Computed values

formula  space group  case  theory  remark  result  observed
beta-brass (CuZn)  Pm-3m  (110)-oriented surface, 12.3 Å thick film  MS2  -  DOS within ~0.2 eV of E_F 0.292 states/eV per atom  -
ordered Ta0.25Nb0.75N  Imm2  -  PET-MAD-S 1.6 (machine-learned potential)  without LO-TO splitting  ω_max(Γ) 667 cm^-1  -
MoSeTe  Pmn2_1  freestanding sheet, 1-layer  r2SCAN  doubtful: it includes the strain energy of another functional's geometry  E_form -0.5 eV atom⁻¹  -
ordered Ta0.4Nb0.6N  P-6m2  neutral niobium-site vacancy (site 1 of 2), 40-atom host supercell, chemical potentials taken from the elemental phases  PBEsol  -  formation energy 4.0 eV  -
CrSiTe3  R-3  freestanding sheet, 2-layer stack  r2SCAN+D3(BJ)  -  ionization potential (IP) 5.2 eV  -
ordered SnS1.25Se0.75  R3m  neutral sulfur antisite on the selenium site, 24-atom host supercell, chemical potentials taken from the elemental phases  PBE  -  formation energy 0.0 eV  -
CrMnAs2  Pmc21  -  SevenNet-l3i5 (machine-learned potential)  -  lowest zone-center optical phonon frequency (negative if imaginary) 107.7 cm^-1  -
InTeI  P2_1/c  freestanding sheet, 1-layer  r2SCAN+D3(BJ)  -  ionization potential (IP) 6.1 eV  -
L11 CoPt  -  (11-20)-oriented surface, 6.8 Å thick film  PBE  -  γ_surf 2.0 J m-2  -
B2 IrAl  Pm-3m  -  PBE  doubtful  DOS within ~0.4 eV of E_F 0.265 states/eV per atom  -
Ca4Sb2Se  P-6m2  -  rSCAN  doubtful: it includes the strain energy of another functional's geometry  E_form -1.4 eV atom⁻¹  -
4H-SnS2  -  arsenic substituting for sulfur (site 2 of 2), 1 out of 16  RPBE+D3  doubtful  net spin magnetic moment per cell 0.926 μB  -
TiMoN2  P-6m2  (11-20)-oriented surface, 5.2 Å thick film  RPBE  -  DOS within ~0.2 eV of E_F 0.695 states/eV per atom  -
GaSn  I-4m2  (100) surface, 13.9 Å film  LDA  doubtful: it includes the strain energy of another functional's geometry  γ_surf 0.5 J m-2  -
ordered Ge0.5Si0.5O2  P-42_1m  (100)-oriented surface, 6.5 Å thick film  PBEsol  doubtful: it includes the strain energy of another functional's geometry  γ_surf 1.2 J m-2  -
Al2Cu  Immm  (001) surface, 16.6 Å film  r2SCAN+D3(BJ)  -  workfunction 4.2 eV  -
V3Ga  Cmmm  -  PBE  -  E_form -0.1 eV atom⁻¹  -
cuprite (Cu2O)  -  (111)-oriented surface, 5.0 Å thick film  PBE  -  electron affinity χ 4.5 eV  Cu2O (cuprite, Pn-3m): electron affinity 3.1 eV (300 K, approximate value)
TaTiCN  P4/mmm  neutral tantalum-site vacancy, 32-atom host supercell, chemical potentials taken from the elemental phases  PET-OMat-S (machine-learned potential)  -  formation energy 2.3 eV  -
ZrMoS4  P-6m2  -  optB88-vdW  doubtful  DOS within ~0.4 eV of E_F 0.177 states/eV per atom  -
HfFeSi  Pnma  (010)-oriented surface, 7.9 Å thick film  r2SCAN  doubtful  workfunction 4.5 eV  -
NiSb2Te4  R-3m  sheet, 1 layer  rev-vdW-DF2  -  calculated bandgap energy 0.0 eV  -
Ag3Pt  Pm-3m  (111)-oriented surface, 4.6 Å thick film  PBEsol  -  workfunction 5.0 eV  -
InBi  F-43m  mercury substituting for indium, 1 out of 16  PBEsol  doubtful  energy of substitution 0.2 eV  -